Relaxed structures from a DFT study of these cases:
- a Si vacancy with added 2 H near the interface of pseudomorphic Si0.75Ge0.25 on Si(001)
- a Si vacancy near the interface of pseudomorphic Si0.75Ge0.25 on Si(001)

They can include metastable forms and reference structures, such as a clean host or a free molecule. Learned potentials proposed many of the starting structures, and made any amorphous part.

A periodic cell (Ge30H2Si209, charge -2), relaxed in r2SCAN:
241
Lattice="12.174 0 0 0 12.174 0 0 0 32.9198" pbc="T T T"
Si 7.913 0.598 0.687
Si 11.562 1.852 0.696
Si 3.035 3.031 0.712
Si 6.677 4.286 0.688
Ge 10.34 5.475 0.715
Si 1.827 6.683 0.711
Si 5.467 7.924 0.709
Ge 9.119 9.133 0.713
Ge 0.626 10.308 0.691
Si 4.267 11.563 0.716
Ge 0.014 0.024 2.091
Si 3.659 1.214 2.083
Ge 7.308 2.443 2.083
Si 10.967 3.632 2.107
Si 2.406 4.848 2.064
Si 6.105 6.106 2.058
Si 9.749 7.309 2.122
Si 1.229 8.479 2.11
Si 4.856 9.737 2.091
Si 8.473 10.977 2.089
Ge 4.249 5.493 3.441
Si 7.91 6.708 3.441
Si 1.865 0.607 3.471
Si 5.469 1.796 3.464
Si 9.162 3.028 3.478
Si 0.602 4.273 3.463
Si 11.58 7.893 3.479
Si 3.039 9.133 3.47
Si 6.672 10.351 3.464
Ge 10.307 11.566 3.5
Si 6.09 0.001 4.843
Si 3.613 7.316 4.845
Si 7.296 8.515 4.795
Si 10.975 9.708 4.833
Si 2.468 10.972 4.831
Si 9.721 1.243 4.895
Ge 1.212 2.432 4.873
Ge 4.87 3.624 4.881
Ge 8.534 4.876 4.857
Si 0.005 6.076 4.86
Si 7.89 0.637 6.228
Si 1.824 6.68 6.23
Ge 5.481 7.882 6.21
Ge 9.137 9.078 6.208
Ge 0.622 10.364 6.23
Si 4.264 11.612 6.208
Si 11.536 1.823 6.273
Si 3.032 3.046 6.29
Si 6.71 4.25 6.267
Si 10.384 5.462 6.257
Si 0 0.026 7.647
Si 3.66 1.222 7.626
Si 7.307 2.436 7.626
Si 10.963 3.647 7.644
Si 2.431 4.875 7.63
Si 6.085 6.051 7.629
Si 9.726 7.247 7.625
Si 1.213 8.495 7.591
Ge 4.885 9.781 7.607
Ge 8.543 10.973 7.62
Si 1.835 0.627 8.994
Si 5.481 1.85 8.988
Si 9.132 3.026 9.002
Si 0.617 4.262 9.01
Si 4.267 5.445 8.992
Si 7.909 6.646 8.982
Ge 11.56 7.911 9.01
Ge 3.01 9.14 9.01
Si 6.716 10.349 9.006
Si 10.38 11.57 9.031
Ge 6.121 0.021 10.382
Si 9.736 1.207 10.376
Si 1.256 2.448 10.369
Si 4.874 3.647 10.385
Si 8.497 4.84 10.359
Si 0.029 6.072 10.394
Ge 3.667 7.264 10.418
Ge 7.322 8.5 10.384
Si 10.958 9.757 10.419
Si 2.38 10.986 10.379
Ge 10.325 5.504 11.748
Si 7.954 0.618 11.794
Ge 11.592 1.791 11.757
Si 3.051 3.058 11.761
Si 6.699 4.252 11.756
Si 1.814 6.671 11.8
Si 5.508 7.87 11.803
Si 9.145 9.152 11.79
Si 0.614 10.337 11.777
Ge 4.224 11.576 11.766
Si 3.624 1.247 13.146
Si 7.328 2.446 13.13
Si 1.246 8.519 13.135
Ge 10.959 3.652 13.19
Si 2.449 4.861 13.159
Si 6.119 6.058 13.162
Si 9.707 7.332 13.158
Ge 4.892 9.713 13.187
Si 8.535 10.963 13.162
Si 0.011 12.125 13.175
Si 1.839 0.586 14.509
Ge 5.485 1.827 14.535
Si 9.092 3.066 14.548
Si 0.646 4.262 14.539
Si 4.285 5.467 14.516
Ge 11.566 7.94 14.528
Si 10.356 11.535 14.536
Si 7.918 6.698 14.551
Si 3.033 9.102 14.553
Si 6.744 10.341 14.564
Ge 9.725 1.211 15.915
Ge 1.231 2.416 15.925
Si 4.878 3.679 15.931
Si 8.536 4.881 15.926
Si 3.695 7.282 15.891
Si 7.359 8.529 15.937
Si 2.451 10.959 15.883
Si 6.099 12.145 15.925
Ge 0.005 6.066 15.956
Si 10.936 9.751 15.953
Si 0.628 10.379 17.243
Si 7.892 0.577 17.313
Si 11.556 1.829 17.324
Si 3.075 3.058 17.309
Si 6.705 4.277 17.285
Si 10.305 5.504 17.345
Si 1.902 6.683 17.272
Si 5.508 7.91 17.269
Si 4.264 11.552 17.273
Si 9.182 9.033 17.364
Si 1.34 8.563 18.541
Si 3.664 1.208 18.642
Si 7.303 2.435 18.645
Si 4.893 9.736 18.642
Si 8.539 10.918 18.645
Si 10.953 3.662 18.659
Si 2.417 4.864 18.674
Si 6.098 6.095 18.664
Si 0.008 12.168 18.653
Si 9.929 7.296 18.82
H 0.15 8.116 19.304
Si 1.835 0.611 20.007
Si 5.48 1.827 20.009
Si 9.117 3.07 20.014
Si 0.572 4.304 20.047
Si 4.257 5.481 20.004
Si 7.957 6.711 19.971
Si 3.074 9.132 20.005
Si 6.711 10.344 20.011
Si 10.335 11.601 20.009
H 11.213 8.674 20.61
Si 12.058 6.219 21.211
Si 1.208 2.449 21.346
Si 9.726 1.247 21.365
Si 4.861 3.655 21.367
Si 8.511 4.897 21.37
Si 3.616 7.29 21.374
Si 7.298 8.504 21.36
Si 2.433 10.953 21.36
Si 6.086 12.172 21.366
Si 10.902 9.851 21.453
Si 1.721 6.668 22.647
Si 7.908 0.612 22.729
Si 11.562 1.845 22.723
Si 3.025 3.056 22.72
Si 6.691 4.264 22.721
Si 10.385 5.483 22.679
Si 5.459 7.905 22.714
Si 0.61 10.37 22.746
Si 4.255 11.569 22.725
Si 9.091 9.144 22.758
Si -0.001 0.023 24.093
Si 3.641 1.229 24.079
Si 7.297 2.44 24.088
Si 10.936 3.674 24.076
Si 2.416 4.901 24.06
Si 6.074 6.086 24.086
Si 9.737 7.288 24.065
Si 1.205 8.501 24.055
Si 4.859 9.735 24.08
Si 8.495 10.966 24.11
Si 5.468 1.829 25.443
Si 9.126 3.041 25.45
Si 0.601 4.27 25.429
Si 4.244 5.473 25.437
Si 7.911 6.692 25.435
Si 11.554 7.915 25.43
Si 3.023 9.123 25.426
Si 10.341 11.572 25.448
Si 1.822 0.625 25.454
Si 6.672 10.351 25.46
Si 6.067 0.005 26.813
Si 9.729 1.218 26.815
Si 1.211 2.455 26.806
Si 4.865 3.656 26.805
Si 8.51 4.866 26.805
Si 12.164 6.091 26.798
Si 3.644 7.304 26.794
Si 7.3 8.516 26.801
Si 10.951 9.738 26.8
Si 2.426 10.954 26.795
Si 7.9 0.605 28.169
Si 11.561 1.835 28.168
Si 3.04 3.052 28.167
Si 6.689 4.254 28.17
Si 10.339 5.477 28.161
Si 1.819 6.7 28.159
Si 5.47 7.907 28.156
Si 9.124 9.132 28.164
Si 0.603 10.35 28.161
Si 4.244 11.565 28.17
Si 0 0.004 29.523
Si 3.642 1.223 29.531
Si 7.297 2.43 29.535
Si 10.951 3.657 29.535
Si 2.431 4.879 29.526
Si 6.073 6.083 29.524
Si 9.728 7.301 29.522
Si 1.216 8.526 29.524
Si 4.867 9.732 29.519
Si 8.513 10.956 29.531
Si 1.821 0.61 30.894
Si 5.469 1.825 30.899
Si 9.123 3.038 30.894
Si 0.611 4.266 30.89
Si 4.251 5.481 30.897
Si 7.897 6.696 30.881
Si 11.559 7.908 30.875
Si 3.049 9.124 30.887
Si 6.685 10.345 30.889
Si 10.346 11.573 30.882
Si 8.492 4.866 32.237
Si 0.015 6.098 32.246
Si 7.271 8.512 32.242
Si 10.95 9.735 32.218
Si 2.469 10.96 32.24
Si 9.742 1.217 32.261
Si 1.215 2.439 32.255
Si 4.852 3.653 32.262
Si 3.647 7.304 32.267
Si 6.083 12.17 32.257

A periodic cell (Ge30H2Si209), relaxed in r2SCAN:
241
Lattice="12.174 0 0 0 12.174 0 0 0 32.9198" pbc="T T T"
Si 7.919 0.609 0.688
Si 11.567 1.864 0.695
Si 3.044 3.042 0.712
Si 6.686 4.297 0.691
Ge 10.35 5.485 0.717
Si 1.837 6.695 0.71
Si 5.479 7.939 0.704
Ge 9.128 9.146 0.713
Ge 0.635 10.319 0.69
Si 4.275 11.575 0.713
Ge 0.014 0.031 2.089
Si 3.661 1.222 2.082
Ge 7.31 2.45 2.085
Si 10.968 3.639 2.109
Si 2.409 4.857 2.064
Si 6.108 6.117 2.056
Si 9.751 7.316 2.122
Si 1.232 8.487 2.109
Si 4.859 9.746 2.088
Si 8.473 10.985 2.089
Ge 4.251 5.497 3.441
Si 7.912 6.711 3.442
Si 1.864 0.61 3.47
Si 5.47 1.798 3.465
Si 9.162 3.031 3.481
Si 0.604 4.275 3.464
Si 11.582 7.895 3.479
Si 3.042 9.136 3.468
Si 6.672 10.353 3.465
Ge 10.307 11.568 3.499
Si 6.085 0 4.844
Si 3.608 7.314 4.845
Si 7.29 8.512 4.798
Si 10.968 9.707 4.833
Si 2.462 10.97 4.828
Si 9.716 1.241 4.897
Ge 1.207 2.431 4.873
Ge 4.866 3.623 4.881
Ge 8.527 4.875 4.86
Si -0.001 6.074 4.861
Si 7.884 0.631 6.23
Si 1.818 6.672 6.23
Ge 5.474 7.87 6.213
Ge 9.13 9.072 6.209
Ge 0.616 10.357 6.226
Si 4.258 11.604 6.206
Si 11.53 1.817 6.274
Si 3.027 3.039 6.289
Si 6.703 4.243 6.271
Si 10.377 5.456 6.259
Si 12.165 0.015 7.644
Si 3.649 1.21 7.626
Si 7.295 2.425 7.63
Si 10.95 3.638 7.646
Si 2.419 4.862 7.631
Si 6.068 6.036 7.638
Si 9.711 7.237 7.626
Si 1.199 8.485 7.587
Ge 4.871 9.77 7.604
Ge 8.528 10.963 7.621
Si 1.823 0.61 8.994
Si 5.469 1.831 8.992
Si 9.119 3.011 9.007
Si 0.605 4.245 9.012
Si 4.248 5.418 9.004
Si 7.893 6.632 8.986
Ge 11.546 7.896 9.008
Ge 2.995 9.123 9.004
Si 6.699 10.333 9.007
Si 10.369 11.556 9.027
Si 9.725 1.187 10.376
Si 1.24 2.426 10.37
Si 4.845 3.61 10.401
Si 8.472 4.822 10.364
Si 0.011 6.055 10.392
Ge 3.641 7.246 10.414
Ge 7.297 8.484 10.389
Si 10.939 9.74 10.416
Si 2.359 10.963 10.377
Ge 6.103 12.171 10.386
Ge 10.308 5.481 11.744
Si 7.946 0.587 11.789
Ge 11.582 1.764 11.759
Si 3.024 3.005 11.788
Si 6.671 4.227 11.759
Si 1.793 6.645 11.801
Si 5.474 7.851 11.803
Si 9.125 9.133 11.786
Si 0.592 10.312 11.777
Ge 4.198 11.551 11.766
Si 7.304 2.409 13.116
Si 9.684 7.309 13.149
Si 1.216 8.494 13.136
Si 3.576 1.177 13.189
Ge 10.944 3.628 13.181
Si 2.43 4.831 13.156
Si 6.072 6.035 13.16
Ge 4.84 9.688 13.19
Si 8.523 10.936 13.171
Si 12.169 12.096 13.18
Ge 5.464 1.788 14.521
Si 9.073 3.022 14.521
Si 0.635 4.22 14.531
Si 4.242 5.446 14.534
Si 7.883 6.675 14.523
Ge 11.537 7.909 14.526
Si 6.696 10.337 14.539
Si 10.352 11.51 14.548
Si 1.791 0.482 14.582
Si 2.985 9.071 14.576
Ge 9.706 1.187 15.916
Ge 1.217 2.373 15.922
Si 4.869 3.641 15.905
Si 8.485 4.837 15.873
Ge 0.011 6.036 15.938
Si 3.628 7.261 15.918
Si 7.261 8.504 15.88
Si 6.057 12.118 15.929
Si 10.938 9.718 15.968
Si 2.356 10.827 16.014
Si 10.294 5.398 17.245
Si 9.063 9.122 17.244
Si 7.86 0.573 17.305
Si 11.553 1.776 17.32
Si 3.09 2.987 17.276
Si 6.683 4.25 17.268
Si 1.852 6.639 17.341
Si 5.451 7.894 17.263
Si 4.225 11.507 17.286
Si 0.538 10.148 17.474
Si 9.594 7.234 18.518
Si 3.664 1.175 18.646
Si 7.295 2.431 18.639
Si 2.477 4.79 18.626
Si 6.055 6.073 18.627
Si 4.848 9.704 18.65
Si 10.955 3.627 18.651
Si 8.496 10.933 18.659
Si 12.165 12.116 18.676
Si 1.169 8.232 18.925
H 10.765 7.605 19.338
Si 1.825 0.607 20.006
Si 5.48 1.824 20.007
Si 9.117 3.07 20.001
Si 0.633 4.278 19.971
Si 4.259 5.471 20.009
Si 7.857 6.705 19.988
Si 3.042 9.097 20.049
Si 6.669 10.345 20.016
Si 10.307 11.618 20.022
H 11.321 8.756 20.643
Si 0.204 6.304 21.086
Si 8.557 4.922 21.341
Si 6.094 0.011 21.373
Si 9.726 1.269 21.375
Si 1.236 2.457 21.355
Si 4.903 3.664 21.365
Si 3.731 7.311 21.399
Si 7.326 8.544 21.368
Si 2.445 10.965 21.375
Si 10.922 9.904 21.484
Si 10.472 5.657 22.528
Si 7.913 0.64 22.735
Si 11.577 1.88 22.713
Si 3.064 3.071 22.717
Si 6.737 4.295 22.719
Si 1.866 6.74 22.692
Si 4.269 11.586 22.731
Si 5.532 7.934 22.752
Si 9.11 9.189 22.767
Si 0.631 10.422 22.77
Si 11.003 3.784 23.979
Si 9.78 7.339 24.046
Si 0.017 0.073 24.111
Si 3.667 1.248 24.086
Si 7.323 2.474 24.085
Si 2.451 4.905 24.066
Si 6.124 6.105 24.096
Si 1.235 8.554 24.077
Si 4.887 9.764 24.093
Si 8.511 11.008 24.117
Si 5.494 1.862 25.445
Si 9.18 3.121 25.385
Si 0.622 4.31 25.42
Si 4.278 5.51 25.435
Si 7.96 6.715 25.43
Si 11.584 7.949 25.436
Si 3.056 9.159 25.444
Si 1.846 0.661 25.462
Si 6.696 10.384 25.468
Si 10.361 11.61 25.452
Si 6.091 0.039 26.816
Si 9.764 1.286 26.78
Si 1.228 2.489 26.804
Si 4.879 3.684 26.802
Si 8.547 4.896 26.799
Si 0.014 6.122 26.8
Si 3.668 7.332 26.8
Si 7.333 8.543 26.794
Si 10.972 9.773 26.802
Si 2.448 10.99 26.804
Si 7.932 0.657 28.148
Si 11.581 1.866 28.166
Si 3.055 3.082 28.168
Si 6.711 4.285 28.157
Si 10.365 5.502 28.165
Si 1.842 6.724 28.163
Si 5.501 7.932 28.152
Si 9.148 9.16 28.164
Si 0.624 10.376 28.164
Si 4.267 11.597 28.174
Si 0.013 0.029 29.521
Si 3.655 1.249 29.531
Si 7.309 2.461 29.528
Si 10.968 3.68 29.538
Si 2.447 4.902 29.531
Si 6.094 6.106 29.521
Si 9.747 7.326 29.521
Si 1.233 8.549 29.525
Si 4.887 9.757 29.514
Si 8.537 10.995 29.514
Si 1.834 0.63 30.893
Si 5.482 1.848 30.896
Si 9.134 3.061 30.891
Si 0.626 4.285 30.894
Si 4.27 5.5 30.896
Si 7.915 6.716 30.88
Si 11.576 7.927 30.877
Si 3.068 9.143 30.884
Si 6.707 10.375 30.876
Si 10.362 11.595 30.881
Si 8.502 4.884 32.239
Si 0.025 6.114 32.248
Si 7.285 8.536 32.235
Si 10.96 9.753 32.218
Si 2.479 10.976 32.237
Si 6.092 0.014 32.254
Si 9.747 1.235 32.258
Si 1.224 2.453 32.258
Si 4.863 3.67 32.263
Si 3.658 7.321 32.266

A periodic cell (Ge30H2Si209), relaxed in r2SCAN:
241
Lattice="12.174 0 0 0 12.174 0 0 0 32.9198" pbc="T T T"
Si 7.926 0.596 0.689
Si 11.578 1.848 0.691
Si 3.049 3.029 0.708
Si 6.691 4.283 0.689
Ge 10.354 5.471 0.715
Si 1.839 6.68 0.708
Si 5.479 7.921 0.708
Ge 9.132 9.132 0.717
Ge 0.64 10.305 0.691
Si 4.28 11.563 0.714
Ge 0.018 0.021 2.089
Si 3.663 1.213 2.082
Ge 7.314 2.44 2.084
Si 10.974 3.628 2.105
Si 2.411 4.846 2.062
Si 6.11 6.104 2.058
Si 9.755 7.304 2.121
Si 1.235 8.476 2.109
Si 4.862 9.736 2.089
Si 8.478 10.976 2.091
Ge 4.249 5.497 3.441
Si 7.912 6.711 3.441
Si 1.863 0.612 3.471
Si 5.47 1.799 3.464
Si 9.164 3.031 3.479
Si 0.603 4.276 3.462
Si 11.581 7.896 3.479
Si 3.041 9.137 3.468
Si 6.672 10.354 3.465
Ge 10.308 11.571 3.501
Si 6.083 0.005 4.844
Si 3.607 7.319 4.843
Si 7.291 8.518 4.796
Si 10.968 9.712 4.834
Si 2.46 10.976 4.829
Si 9.714 1.246 4.898
Ge 1.202 2.436 4.874
Ge 4.863 3.627 4.88
Ge 8.526 4.878 4.858
Si 12.172 6.078 4.86
Si 7.878 0.647 6.231
Si 1.813 6.689 6.228
Ge 5.471 7.888 6.208
Ge 9.127 9.088 6.21
Ge 0.61 10.376 6.228
Si 4.252 11.621 6.206
Si 11.522 1.835 6.278
Si 3.02 3.055 6.287
Si 6.697 4.258 6.268
Si 10.371 5.472 6.258
Si 12.157 0.037 7.648
Si 3.64 1.231 7.625
Si 7.287 2.445 7.63
Si 2.412 4.884 7.628
Si 6.064 6.058 7.631
Si 9.706 7.256 7.627
Si 1.193 8.506 7.587
Ge 4.866 9.789 7.601
Ge 8.524 10.982 7.623
Si 10.938 3.66 7.65
Si 1.813 0.645 8.996
Si 5.455 1.863 8.99
Si 9.1 3.047 9.012
Si 0.593 4.28 9.009
Si 4.24 5.455 8.994
Si 7.883 6.66 8.985
Ge 11.537 7.928 9.008
Ge 2.987 9.155 9.002
Si 6.69 10.36 9.006
Si 10.358 11.59 9.033
Ge 6.088 0.029 10.381
Si 9.71 1.229 10.38
Si 1.229 2.468 10.37
Si 4.837 3.656 10.391
Si 8.45 4.86 10.376
Si 0 6.09 10.392
Ge 3.632 7.281 10.409
Ge 7.287 8.512 10.388
Si 10.929 9.774 10.417
Si 2.349 10.997 10.374
Ge 10.292 5.526 11.744
Si 7.92 0.637 11.786
Ge 11.567 1.822 11.761
Si 3.016 3.074 11.775
Si 6.639 4.281 11.776
Si 1.782 6.695 11.798
Si 5.462 7.888 11.803
Si 9.11 9.174 11.785
Si 0.581 10.358 11.776
Ge 4.184 11.59 11.766
Si 7.28 2.461 13.12
Si 1.203 8.541 13.137
Si 3.579 1.251 13.155
Ge 10.932 3.688 13.194
Si 2.416 4.893 13.162
Si 6.026 6.088 13.193
Si 9.663 7.352 13.15
Ge 4.827 9.723 13.188
Si 8.497 10.985 13.158
Si 12.156 12.152 13.169
Si 1.794 0.592 14.532
Ge 5.439 1.848 14.53
Si 9.054 3.073 14.52
Si 0.624 4.306 14.543
Si 7.861 6.715 14.527
Ge 11.518 7.964 14.522
Si 6.68 10.379 14.536
Si 10.326 11.57 14.522
Si 4.181 5.528 14.592
Si 2.971 9.121 14.579
Ge 9.694 1.239 15.906
Ge 1.21 2.455 15.91
Si 4.829 3.699 15.924
Si 8.457 4.877 15.881
Si 7.238 8.543 15.88
Si 10.914 9.789 15.933
Si 2.396 10.96 15.924
Si 6.056 12.169 15.923
Ge 12.157 6.115 15.969
Si 3.522 7.343 16.017
Si 9.055 9.154 17.232
Si 7.862 0.604 17.299
Si 11.535 1.886 17.291
Si 3.039 3.094 17.308
Si 6.659 4.276 17.271
Si 10.265 5.445 17.252
Si 5.427 7.932 17.277
Si 0.561 10.398 17.311
Si 4.226 11.576 17.28
Si 1.679 6.832 17.504
Si 9.57 7.272 18.521
Si 12.167 0.078 18.622
Si 3.649 1.244 18.645
Si 7.283 2.448 18.636
Si 6.031 6.088 18.633
Si 4.845 9.755 18.648
Si 8.509 10.958 18.642
Si 10.923 3.68 18.661
Si 2.392 4.909 18.682
Si 1.007 8.738 18.924
H 10.726 7.662 19.353
Si 1.84 0.601 20.006
Si 5.481 1.827 20.01
Si 9.118 3.023 20.003
Si 0.605 4.208 20.024
Si 4.239 5.477 20.02
Si 7.855 6.666 19.988
Si 3.031 9.162 20.044
Si 6.693 10.34 20.005
Si 10.38 11.56 19.968
H 11.88 7.104 20.65
Si 11.252 9.687 21.088
Si 7.356 8.514 21.345
Si 6.125 0.003 21.363
Si 9.766 1.199 21.356
Si 1.24 2.403 21.378
Si 4.881 3.652 21.371
Si 8.532 4.857 21.357
Si 3.676 7.315 21.374
Si 2.514 10.994 21.4
Si 0.073 5.945 21.488
Si 9.334 9.063 22.529
Si 7.96 0.581 22.716
Si 11.588 1.796 22.726
Si 3.066 3.033 22.735
Si 6.719 4.244 22.727
Si 5.528 7.91 22.72
Si 0.672 10.338 22.69
Si 4.328 11.583 22.749
Si 10.355 5.416 22.756
Si 1.892 6.667 22.774
Si 9.791 7.298 24.043
Si 8.636 10.881 23.981
Si 3.69 1.218 24.102
Si 7.339 2.409 24.081
Si 10.975 3.604 24.107
Si 2.484 4.845 24.12
Si 6.12 6.077 24.083
Si 1.254 8.517 24.079
Si 4.916 9.73 24.082
Si 0.031 12.145 24.073
Si 1.856 0.591 25.439
Si 7.959 6.694 25.42
Si 11.6 7.899 25.433
Si 3.083 9.123 25.439
Si 6.785 10.312 25.388
Si 10.382 11.533 25.425
Si 5.519 1.815 25.452
Si 9.152 3.01 25.459
Si 0.635 4.242 25.452
Si 4.31 5.46 25.463
Si 9.764 1.181 26.805
Si 1.244 2.415 26.807
Si 4.913 3.635 26.819
Si 8.554 4.861 26.793
Si 0.026 6.074 26.804
Si 3.682 7.294 26.802
Si 7.345 8.506 26.793
Si 10.988 9.719 26.801
Si 2.469 10.944 26.803
Si 6.146 12.139 26.772
Si 4.307 11.547 28.146
Si 7.939 0.586 28.166
Si 11.591 1.807 28.165
Si 3.075 3.029 28.165
Si 6.732 4.254 28.171
Si 10.372 5.463 28.163
Si 1.854 6.686 28.162
Si 5.511 7.903 28.154
Si 9.16 9.118 28.165
Si 0.639 10.334 28.16
Si 3.688 1.201 29.518
Si 7.328 2.419 29.526
Si 10.977 3.637 29.529
Si 2.459 4.859 29.522
Si 6.104 6.078 29.524
Si 9.756 7.288 29.524
Si 1.243 8.511 29.526
Si 4.899 9.724 29.517
Si 8.544 10.941 29.532
Si 0.029 12.158 29.525
Si 1.856 0.597 30.883
Si 5.498 1.82 30.895
Si 9.147 3.029 30.891
Si 0.634 4.253 30.885
Si 4.276 5.473 30.893
Si 7.923 6.69 30.885
Si 11.583 7.899 30.877
Si 3.075 9.118 30.883
Si 6.711 10.34 30.889
Si 10.372 11.562 30.886
Si 1.238 2.425 32.247
Si 8.509 4.857 32.237
Si 0.032 6.086 32.243
Si 7.29 8.507 32.246
Si 10.967 9.725 32.223
Si 2.488 10.951 32.238
Si 9.759 1.208 32.26
Si 4.872 3.646 32.259
Si 3.664 7.296 32.264
Si 6.102 12.164 32.257
